Computed values

Task: estimate the Eliashberg theory (on r2SCAN's linear response, with PBEsol's spin-orbit correction) result for AuSb in Fm-3m.
Answer: intrinsic coherence length ξ0 (r²SCAN, SOC-corrected where applicable) 208 nm, r2SCAN λ⟨ω²⟩ with spin-orbit correction where applied 78 meV² and logarithmic average phonon frequency ω_log in r2SCAN, including any spin-orbit correction 7.9 meV

Task: estimate the hybrid DFT (HSE06) result for Zr3GeO8 in I-42m.
Answer: calculated VBM–CBM gap 5.8 eV

Task: estimate the DFT (r2SCAN) result for Ca4MnO5 in R-3m (temperature: 300, grain: 50).
Answer: τ_4ph⁻¹/τ_tot⁻¹ for heat-carrying modes (r2SCAN-BTE, T = 300 K) 20.1 %, thermal-conductivity-weighted median phonon mean free path at 300 K from r2SCAN BTE calculations 5.7 nm and r2SCAN lattice thermal conductivity for 50 nm grains normalized to the bulk value at 300 K 81.3 %

Q: What does Eliashberg theory (on r2SCAN's linear response, with PBEsol's spin-orbit correction) give for SiTe2 in P-3m1 (remark: relaxed again to a c axis 8% longer than its try's)?
A: The γ (r2SCAN, with SOC correction if any) is 6.17 mJ/(mol K²), the anisotropic Migdal–Eliashberg critical temperature Tc (r²SCAN, SOC-corrected where applicable) is 4.3 K, the electron-phonon coupling constant is 0.79 and the Tc (iso. Eliashberg, r2SCAN, incl. any SOC correction) is 3.9 K.

Task: estimate the G0W0 from r2SCAN result for D019 WIr3 in P63/mmc.
Answer: inelastic lifetime τ of 2 eV electrons in the G0W0 approximation 7.5 fs, inelastic mean free path (IMFP) of 2 eV electrons from G₀W₀ 2.7 nm, inelastic mean free path (IMFP) of 5 eV electrons from G₀W₀ 1.6 nm, inelastic lifetime τ of 2 eV holes in the G0W0 approximation 11.7 fs and hole λ_inel (2 eV, G₀W₀) 4.5 nm

Q: What does hybrid DFT (HSE06) give for AgCd2AlTe4 in I-42m?
A: The calculated VBM–CBM gap is 1.8 eV.

Q: What does r2SCAN, from the optical spectrum give for Fe5GaAl4 in P4/mmm?
A: The Drude plasma energy ħω_p is 2.06 eV.

Q: What does HSE06+D3 give for Ag2GeTe2S in Cmc21?
A: The V/N is 27 A^3/atom.

Task: estimate the HSE06+D3 result for chalcopyrite BeSiAs2 in I-42d.
Answer: calculated VBM–CBM gap 1.6 eV

Q: What does r2SCAN+rVV10 give for KNbSe2 in P63/mmc?
A: The shear elastic modulus is 43 GPa and the E-modulus is 106 GPa.

Q: What does DFT (r2SCAN) give for Nd2Pd2Ag in P4/mbm?
A: The ratio of the two largest principal plasma energies (smaller/larger) is 0.92, the fraction of incident solar radiation absorbed by a flat surface is 42 %, the visible light transmission (VLT) at 10 nm film thickness is 33 %, the LSPR quality factor −ε′/ε″ (λ = 633 nm) is 0.10, the spectral reflectance at 633 nm is 51 % and the reflectivity difference ΔR between polarisations at λ = 633 nm is 3 points.

Task: estimate the HSEsol, of the electrons alone, at long wavelengths result for Zn3Al2Te6 in C2.
Answer: birefringence magnitude 0.017 and refr. index 2.714

Q: What does r2SCAN+rVV10 give for Hg3HfTe2Cl6 in P21/c?
A: The total magnetic moment per atom is 0.0 μB per atom.

Task: estimate the Meep, on r2SCAN with the gap of HSE06 result for Bi2WO6 (bismuth tungsten oxide) in Aea2 (gap: HSE06, wavelength: 532, pitch: 239, height: 266).
Answer: flat-lens zone efficiency η under 532 nm illumination 54 %

Task: estimate the r2SCAN+rVV10 result for ZnC3O3N5H5 in Cc.
Answer: bulk modulus B0 37 GPa

Task: estimate the DFT (r2SCAN) result for FeIr2 in Immm.
Answer: shear elastic modulus 140 GPa and E-modulus 360 GPa

Task: estimate the r2SCAN+U result for Y2FeGaO6 in P21/c.
Answer: calculated VBM–CBM gap 2.5 eV

Q: What does r2SCAN+rVV10 give for AgSn2As3(021) in Cc?
A: The surface energy is 0.6 J m⁻².

Task: estimate the r2SCAN+rVV10 result for CdVO3Cl in Pnma.
Answer: smallest energy separation to the next band among states near the valence band maximum 0.00 eV, lowest hole effective mass in any crystal direction 4.42 m_e, hole effective mass in the heaviest direction 8.48 m_e, absolute VBM offset between spin channels 0.00 eV and vertical energy spacing from the valence band edge to the next band below 0.11 eV

Task: estimate the Boltzmann equation in the hybrid HSE06+D3 result for GeAs2 (germanium diarsenide) in Pbam (temperature: 300) (remark: relaxed again to a volume 8% smaller than its try's).
Answer: direction-averaged lattice thermal conductivity κ_lat at 300 K from the HSE06 phonon BTE 9.39 W/(m K), lattice contribution to the thermal conductivity at 300 K, minimized over direction (Boltzmann equation, HSE06 hybrid functional) 1.68 W/(m K), max-to-min anisotropy ratio of the phonon thermal conductivity at 300 K from HSE06 BTE calculations 13.84, mean frequency-normalised phonon linewidth at 300 K from HSE06 Boltzmann transport 0.40 % and off-diagonal share of the lattice thermal conductivity at 300 K in an HSE06 BTE calculation 1.00 %

Q: What does DFT (r2SCAN) give for ordered ZnTe0.8S0.2 in R3m?
A: The V/N is 27 A^3/atom.

Q: What does r2SCAN+rVV10 give for Pd5InSe in P4/mmm?
A: The bulk modulus B0 is 154 GPa.

Q: What does DFT (r2SCAN) give for HgIn2O4 in Fd-3m?
A: The V/N is 14 A^3/atom.

Task: estimate the r2SCAN, on the structure from r2SCAN+rVV10, of the electrons alone, at long wavelengths result for Sn3WO6 in C2/c.
Answer: index of refraction computed with r²SCAN 2.383 and Δn (r2SCAN) 0.147

Task: estimate the DFT (r2SCAN) result for Zn3TeS2 in Cc.
Answer: bulk modulus B0 66 GPa

Task: estimate the hybrid DFT (HSE06) result for 1:2 ordered perovskite barium magnesium tantalum oxide.
Answer: ΔHf -3.1 eV/atom

Q: What does DFT (r2SCAN) give for ordered Sr0.75Ca0.25Si2(10-10) in R32?
A: The surface energy is 0.8 J m⁻².

Q: What does r2SCAN with independent particles and HSE06's gap, at 589 nm give for AuPS4 in P-1?
A: The birefringence Δn at 589 nm for a photon energy below the direct gap is 1.030 and the refractive index at 589 nm (for photon energies below the direct gap) is 2.80.

Task: estimate the r2SCAN+rVV10 result for LuSc3Mn4Si4 in Pm.
Answer: ΔHf -0.7 eV/atom

Task: estimate the PBEsol, from the optical spectrum result for MgHf4N5 in I4/m (wavelength: 633, thickness: 10).
Answer: Drude plasma energy ħω_p 6.22 eV

Q: What does DD-RSH-CAM with spin-orbit coupling give for ZrSn2O6 in P-31m?
A: The offset of the lowest direct gap above the band gap calculated with DD-RSH-CAM is 0.00 eV.

Task: estimate the DFT (r2SCAN) result for BaBAsO5(10-10) in P3121.
Answer: ionization energy 7.0 eV